Simulation summary

We ran r2SCAN on AgF3 (space group Im-3) and found that its E_above_hull is 0.0 meV/atom and its density ρ is 4.33 g/cc.

When Sr3Al3Si2 (space group Cmcm) is calculated with r2SCAN, the average interband contribution to Im(ε) in the 800–2500 nm range is 19.

When WO2F (space group Pc) is calculated with HSE06, the calculated electronic band gap is 0.3 eV.

When CaAgIn6 (space group Cmmm) is calculated with r2SCAN, the K_0 is 44 GPa.

When Ru3CuAl4 (space group Pmmm) is calculated with r2SCAN, the L* (CIELAB colour) is 76, the CIELAB a* is -4, the color parameter b* is 8 and the C* (CIELAB color) is 9.

When Y2InAs (space group R-3m) is calculated with r2SCAN+rVV10, the avg. Bader charge (Y) is 1.66 e, the avg. Bader charge (In) is -1.42 e and the avg. Bader charge (As) is -1.91 e.

When Tl2HgAuCl6 (space group C2/m) is calculated with r2SCAN+rVV10, the VB1–VB2 splitting in the spin channel of the VBM is 1.01 eV.

We ran r2SCAN on ZrVGe (space group P4/nmm) and found that its avg. Bader charge (Zr) is 1.29 e, its avg. Bader charge (V) is 0.53 e and its avg. Bader charge (Ge) is -1.82 e.

We ran r2SCAN on SrYGa (space group Pnma) and found that its V/N is 31 A^3/atom.

When Sr6IrCu (space group C2/m) is calculated with r2SCAN+rVV10, the elastic stiffness C44 is 7.6 GPa, the elastic stiffness C55 is 13.3 GPa, the elastic stiffness C66 is 7.9 GPa, the elastic stiffness C15 is -3.9 GPa, the elastic stiffness C25 is 1.6 GPa and the elastic stiffness C35 is -2.9 GPa.

We ran r2SCAN+rVV10 on Ba10N5AtBr4 (space group R-3m) and found that its number of electrons in occupied 5p states per Ba atom is 6.0, its normalized first moment of the occupied Ba 5p projected density of states about the VBM is -12.66 eV, its number of electrons in occupied 2p states per N atom is 4.8, its normalized first moment of the occupied N 2p projected density of states about the VBM is -0.51 eV, its number of electrons in occupied 6p states per At atom is 5.6 and its normalized first moment of the occupied At 6p projected density of states about the VBM is -2.88 eV.

We ran r2SCAN on YbOs2P2 (space group I4/mmm) and found that its imaginary dielectric function ε_2 (interband only) at 0.5 eV is 28, its imaginary dielectric function ε_2 (interband only) at 0.75 eV is 39, its imaginary dielectric function ε_2 (interband only) at 1 eV is 27, its imaginary dielectric function ε_2 (interband only) at 1.25 eV is 18, its imaginary dielectric function ε_2 (interband only) at 1.5 eV is 16 and its imaginary dielectric function ε_2 (interband only) at 2 eV is 11.

We ran r2SCAN on Mg8Ir2Sn (space group Immm) and found that its enthalpy of formation is -0.3 eV atom⁻¹.

We ran HSE06 on LiPaPd2As2 (space group P-3m1) and found that its calculated electronic band gap is 0.7 eV.

We ran r2SCAN shifted to the HSE06 gap + spin-orbit coupling on Na3Y2BiSe6 (space group C2/m) and found that its direct absorption edge (α = 1 μm⁻¹) is 2.76 eV, its calculated absorption onset energy minus bandgap is 0.08 eV, its direct absorption edge (α = 10 μm⁻¹) is 2.77 eV, its α at 589 nm (direct transitions only) is 0.00 per μm and its maximum theoretical PV efficiency for a 0.5-micrometer-thick absorber (direct absorption only) is 7.5 %.

When VMo2CoP4 (space group P-3m1) is calculated with r2SCAN, the elastic stiffness C11 is 292 GPa, the elastic stiffness C12 is 86.2 GPa, the elastic stiffness C13 is 136 GPa, the elastic stiffness C33 is 418 GPa, the elastic stiffness C44 is 180 GPa and the elastic stiffness C14 is 4.0 GPa.